Simulation summary

The reaction H(surface) + HBr(g) → Br(surface) + H2(g) on H-terminated Si(100)-(2×1), one H per dimer atom, after substituting Br for 1.7 H per nm² (1.18 nm² cell) was studied in RPBE//r2SCAN+rVV10 (remark: r2SCAN+rVV10 missed its lab check on metals), where its mean reaction energy (from zero up to this coverage) equals -0.69 eV and its mean reaction energy (from 0.8 per nm² up to this coverage) equals -0.69 eV.
an isolated Li⁰–Xe⁰ atom pair (lowest electronic state found, spin-unrestricted) was studied in scalar-relativistic ωB97M-V (remark: unlike r2SCAN's), where its net number of unpaired spins (0.1 Å apart) equals 1.
Within transition-state theory on ωB97M-V//r2SCAN+rVV10, 3-hexyne adsorbed on hydroxylated monoclinic ZrO2(-111), with 4.5 bridging OH per nm² (1.33 nm² cell) (remark: not checked against measurements) is found to have a Arrhenius activation energy of molecular desorption (250 °C) of 0.76 eV, a log10 of the rate constant of molecular desorption in s⁻¹ (150 °C) of 8.0, a log10 of the rate constant of molecular desorption in s⁻¹ (250 °C) of 9.8, a log10 of the rate constant of molecular desorption in s⁻¹ (350 °C) of 10.9 and a log10 of the rate constant of molecular desorption in s⁻¹ (450 °C) of 11.7.
An O atom (bonded to 2 In, 1 Ga and 1 Zn; 3.04 Å from the defect) at an O vacancy holding two H (charge +2; as one H on metal and a hydroxyl; the missing O was bonded to 2 In and 1 Ga; nearest metals In at 2.1 Å, In at 2.4 Å, Ga at 2.4 Å, Ga at 3.2 Å and Zn at 3.5 Å) in amorphous indium gallium zinc oxide with an atomic ratio of In:Ga:Zn = 3:1:2 was studied in DFT (r2SCAN) (remark: not checked against measurements; a learned potential made the glass; without the cell's charged background, about 0.2 eV higher per unit of positive charge; with the core hole its sign may differ), where its initial-state O 1s binding-energy shift (relative to its element's mean in the defect-free film) equals 0.61 eV and its initial-state O 1s binding-energy shift (relative to the same atom without the defect) equals 0.11 eV.
Within scalar-relativistic r2SCAN, an isolated Co⁰–Xe⁰ atom pair (lowest electronic state found, classical scattering by the repulsive part of the potential, by centre-of-mass energy) (remark: not checked against measurements) is found to have a momentum-transfer cross section (at 100 eV) of 4.39 Å², a momentum-transfer cross section (at 300 eV) of 2.78 Å², a momentum-transfer cross section (at 1000 eV) of 1.53 Å² and a momentum-transfer cross section (at 3000 eV) of 0.810 Å².
gaseous YEtCl (name: chloro(ethyl)yttrium) was studied in ωB97M-V//ωB97X-D3(BJ) (remark: not checked against measurements), where its adiabatic electron affinity equals 1.19 eV.
A C atom (bonded to 2 H, and to O of the surface) of intact adsorbed CH2 on hydroxylated α-Al2O3(0001), with 15.3 bridging OH per nm² (coverage 0.73 per nm²) was studied in PBEsol ΔSCF on r2SCAN+rVV10 geometries (remark: at best metastable, as a reacted form is lower), where its core-level C 1s binding energy (from the vacuum level of the adsorbate-free surface, calibrated to one measured line) equals 288.55 eV.
Within LAK on r2SCAN geometries, an O atom (bonded to 3 Ga; 3.63 Å from the defect) at an O vacancy holding two H (charge 0; as two H on metals; the missing O was bonded to 1 Ga and 3 Zn; nearest metals Zn at 1.7 Å, Zn at 1.9 Å, Zn at 1.9 Å, Ga at 2.4 Å and In at 3.5 Å) in amorphous indium gallium zinc oxide with an atomic ratio of In:Ga:Zn = 1:2:1 (remark: such values missed their lab check; a learned potential made the glass; includes a lasting rearrangement of the glass) is found to have a quadrupole coupling C_Q of ¹⁷O of 5.03 MHz.
The reaction Si2H6(g) → Si2H5* + H* (dissociative adsorption) at the two atoms of one dimer (bare Ge and bare Ge) on clean Si(001)-2×1, with its top two layers of Ge (2.36 nm² cell) was studied in rev-vdW-DF2//r2SCAN+rVV10 (remark: not checked against measurements), where its adsorption energy before reaction (negative if bound) equals -0.47 eV and its reaction energy (from the separated reactants to the product) equals -1.38 eV.
an isolated In⁰–Pb⁰ atom pair (lowest electronic state found, head-on collision, by centre-of-mass energy) was studied in scalar-relativistic r2SCAN (remark: not checked against measurements), where its distance of closest approach (at 300 eV) equals 1.034 Å, its distance of closest approach (at 1000 eV) equals 0.773 Å and its distance of closest approach (at 3000 eV) equals 0.568 Å.
Within rev-vdW-DF2, Cl-precovered Mo(110) (8.0 Cl per nm²) with adsorbed MoCl₄ (1.12 nm² cell) (remark: the layer rearranges into a higher form than its reference, and a lower one may exist; an adsorbed state may be short-lived) is found to have a shortest bond from adsorbate Mo to surface Mo of 2.49 Å, a shortest bond from adsorbate Cl to surface Mo of 2.48 Å and a longest Mo-Cl bond length within the adsorbate of 2.41 Å.
The reaction F* + H* → HF(g) (recombinative desorption) at two neighbouring atoms of a step's edge (C-F and C-H) on otherwise H-covered 4H-SiC(0001) with bilayer steps (2.62 nm² cell) was studied in HSE06-D3(BJ)//r2SCAN+rVV10 (remark: not checked against measurements; other bonds change too; the surface rearranged as it relaxed), where its reaction energy (to the separated products) equals 2.66 eV.
Within scalar-relativistic LDA, an isolated Mo⁰–Au⁰ atom pair (lowest electronic state found, head-on collision, by centre-of-mass energy) (remark: not checked against measurements) is found to have a distance of closest approach (at 1000 eV) of 0.732 Å and a distance of closest approach (at 3000 eV) of 0.535 Å.
Within DFT (r2SCAN), one F atom replacing one O atom in amorphous In-Ga-Zn oxide (In:Ga:Zn atomic ratio 5:1:3) (at an O site originally bonded to Ga at 1.88 Å, In at 2.16 Å, In at 2.18 Å, In at 2.23 Å, Fermi level at the conduction band minimum, against ½F2 and ½O2) (remark: a learned potential made the glass; not checked against measurements; one site in one model; in a larger cell the conduction band may take its electrons; includes a lasting rearrangement of the glass) is found to have a formation energy (charge -1) of 0.58 eV.
A surface Ru atom (bonded to H, O and 9 Ru; 1.1 Å below the adsorbate-free surface's top heavy atom; one of 2 alike) beside reacted H2Se (split into HSe (on Ru) and H (on Ru)) on Ru(0001), with a quarter layer of O in hcp hollows (2×2) (coverage 0.99 per nm²) was studied in PBEsol ΔSCF on r2SCAN+rVV10 geometries (remark: its lab check passed, but had no case like this; other products may be lower), where its core-level Ru 3d5/2 binding energy (from the Fermi level, calibrated to one measured line) equals 280.04 eV and its core-level Ru 3d5/2 binding-energy shift (relative to the substrate's own line) equals 0.04 eV.
Within r2SCAN-D4//ωB97X-D3(BJ), gaseous BH2Br (name: bromoborane) (remark: not checked against measurements) is found to have a vertical electron affinity of 0.25 eV, an adiabatic electron affinity of 0.47 eV and an anion vertical detachment energy of 0.99 eV.
Within ωB97M-V//ωB97X-D3(BJ), gaseous GaMe2(AsH3)⁻ (anion of: (arsine)dimethylgallium) is found to have a ground-state spin multiplicity of 1.
Within scalar-relativistic r2SCAN, an isolated Zr⁰–Re⁰ atom pair (lowest electronic state found) is found to have a highest occupied orbital energy (0.8 Å apart) of -2.41 eV, a highest occupied orbital energy (0.9 Å apart) of -2.69 eV, a highest occupied orbital energy (1 Å apart) of -2.80 eV, a highest occupied orbital energy (1.1 Å apart) of -2.83 eV, a highest occupied orbital energy (1.2 Å apart) of -2.89 eV and a highest occupied orbital energy (1.3 Å apart) of -3.01 eV.
Within r2SCAN+rVV10, WOCl4 adsorbed on a full inhibitor layer of butanethiol (bound by BuSH → C4H9* + S* + ½ H2; 2.7 per nm²), less one molecule per cell, on bare tungsten(110) (1.48 nm² cell) (remark: not checked against measurements) is found to have a molecular adsorption energy (negative if bound) of -3.96 eV.
Within RPBE, B on the Si site at the (112)[11̄0] symmetric tilt grain boundary in C11b WSi₂ (one solute atom per 0.82 nm²) (remark: not checked against measurements; the solute relaxes over 1 Å off that site) is found to have a segregation energy from a substitutional site in bulk WSi2 (negative if bound) (most stable site) of -1.43 eV.
The band of the rock of NH2 bonded to Si (the lower in wavenumber of 2 such; one mode per cell) at the reacting site after the step N-MoF5* + NH3 → N-MoF4(NH2)* + HF (earlier: MoF6 binds at N-H and loses F as HF; one surface proton had also moved) on (0001) face of beta-Si₃N₄ carrying 6.0 NH₂ sites and 6.0 NH sites per nm² (1.5 nm² cell) was studied in DFT-PBEsol (remark: such values missed their lab check in r2SCAN+rVV10; the product may have lower forms; less sure, as it couples to atoms that were held), where its harmonic wavenumber equals 724 cm-1.
The reaction O-[C3H9Si]* + Hf(OtBu)4 → O-Hf(OtBu)3* + [C3H9Si]OtBu (Hf(OtBu)4 = tetrakis(tert-butoxo)hafnium) at a full inhibitor layer of (dimethylamino)trimethylsilane (bound by SiMe3(NMe2) + H* → SiC3H9* + C2H7N; 2.8 per nm²) on a-SiO₂ with a surface OH coverage of 4.1 per nm² (1.45 nm² cell) was studied in r2SCAN+rVV10 (remark: one patch of a glass that a learned potential made; the slab has a lower form), where its reacting Si-O distance at the transition state (shorter of two) equals 1.74 Å, its reacting Si-O distance at the transition state (longer of two) equals 2.27 Å, its reacting Hf-O distance at the transition state (shorter of two) equals 2.22 Å and its reacting Hf-O distance at the transition state (longer of two) equals 2.70 Å.
the gas-phase reaction [LaF3]2 → 2 LaF3 was studied in a collision-limit estimate on ωB97M-V//PBE0-D3(BJ) (remark: not checked against measurements), where its log10 of an upper bound on the high-pressure rate constant in s⁻¹ (200 °C) equals -5.3, its log10 of an upper bound on the high-pressure rate constant in s⁻¹ (300 °C) equals -1.1 and its log10 of an upper bound on the high-pressure rate constant in s⁻¹ (400 °C) equals 1.8.
Within binary-encounter-Bethe (BEB) theory on Hartree-Fock orbitals with an ωB97M-V threshold, gaseous TiOF2 (name: difluorooxotitanium) (remark: not checked against measurements; its ionization threshold is unsure; Hartree-Fock's electronic state may differ from DFT's) is found to have a peak total electron-impact ionization cross section of 6.14 Å² and an electron energy at the peak of the ionization cross section of 112 eV.